First-principles data

r2SCAN meta-GGA gives holes trapped by the film itself in amorphous MgAl2O4 (mean over sites) (remark: the same calculation in HSE06 failed its lab check; a learned potential made the glass) a transition level ε(2+/+) measured from the VBM of -0.35 eV, a transition level ε(+/0) measured from the VBM of -0.02 eV and a transition level ε(2+/0) measured from the VBM of -0.19 eV.
r²SCAN+rVV10 gives amorphous germanium-arsenic-tellurium-sulfur (9 at.% Ge, 15 at.% As, 56 at.% Te and 20 at.% S) (remark: a learned potential made the glass; this method failed its lab check; its conductivities tend to be low) a kAF (T = 300 K) of 0.130 W/m·K and a 300 K thermal diffusivity of 0.108 mm²/s.
HSE06 hybrid DFT predicts that Al substituting for Si in a-Hf2Si2N2O5 (site average) (remark: this method missed its lab check in oxides; a learned potential made the glass; only 1 of 6 sites gave a value) has a vertical CTL (0 → -1) vs. VBM of 2.15 eV and an E_CBM − ε_vert(0→-1) of 2.12 eV.
r²SCAN+rVV10 gives a-In32.6Si3.5Al3.1O60.7 (remark: a learned potential made the glass) a density (d) of 6.300 g/cm^3, a Young modulus of 109.249 GPa, an average coordination number of the cations of 5.426, a mean nearest-neighbour bond distance of 2.104 Å and a formation energy of -2.022 eV atom⁻¹.